Calculated properties

crystal & symmetry & system & method & result \\
\hline
Ni2AlSi2Ge & P21 & - & MS1 & density of states within about 0.4 eV of the Fermi energy 0.210 states/eV per atom \\
CuAu$_{2}$ & P$\bar{6}$2m & neutral $\mathrm{V_{Cu}}$ (site 2 of 2), 27-atom cell & PBEsol & density of states within about 0.4 eV of the Fermi energy 0.329 states/eV per atom \\
Sr2CuO3 & Immm & H substituting for O (next to 2 Cu), 3.7% H & HSE06 & density of states within about 0.4 eV of the Fermi energy 0.100 states/eV per atom \\
Co2ZrSi2 & I4/mmm & Mo substituting for Co, 1 in 10 & HISS & density of states within about 0.4 eV of the Fermi energy 0.310 states/eV per atom \\
Al4Hf2ZrC6 & R-3m & Ga substituting for Al (site 1 of 2), 1 in 16 & r2SCAN+SOC & density of states within about 0.4 eV of the Fermi energy 0.118 states/eV per atom \\
CoFe$_{5}$Ge$_{6}$ & P2/m & $\mathrm{Sn_{Ge}}$ (next to 2 Co and 4 Fe), 1 in 12 & BEEF-vdW & density of states within about 0.4 eV of the Fermi energy 0.867 states/eV per atom; spin polarization near the Fermi level -38.83 % \\
TaTi5O12 & C2/m & - & PBEsol+U & density of states within about 0.4 eV of the Fermi energy 0.456 states/eV per atom \\
Cd$_{3}$SnSSe$_{3}$ & Fmm2 & - & PBEsol & density of states within about 0.4 eV of the Fermi energy 0.164 states/eV per atom \\